First-principles data

MgLuAu2Zn2 (P-3m1) by DFT-r2SCAN -> ρ_calc 10.92 g cm⁻³, ⟨dNN⟩ 2.717 angstrom, unit-cell edge length a 4.455 angstrom, lattice parameter c 6.403 angstrom, average bond length from Lu to its 14 closest atoms 3.119 angstrom
Fe3Co (Pmmn) by DFT-PBEsol (remark: doubtful) -> ρ_calc 9.441 g cm⁻³, ⟨dNN⟩ 2.387 angstrom, unit-cell edge length a 3.875 angstrom, b lattice parameter 4.840 angstrom, lattice parameter c 4.247 angstrom, average bond length from Fe to its 12 closest atoms 2.415 angstrom
Cu6InSn (P4/nmm), 2 + 2 superlattice by DFT-r2SCAN -> ρ_calc 9.180 g cm⁻³, ⟨dNN⟩ 2.687 angstrom, unit-cell edge length a 3.837 angstrom, lattice parameter c 15.10 angstrom, average bond length from Sn to its 12 closest atoms 2.701 angstrom, average bond length from In to its 12 closest atoms 2.698 angstrom
ZnCrN2 (P63mc) by DFT-r2SCAN -> ρ_calc 6.515 g cm⁻³, ⟨dNN⟩ 1.937 angstrom, unit-cell edge length a 2.767 angstrom, lattice parameter c 11.18 angstrom, average bond length from Cr to its 6 closest atoms 1.985 angstrom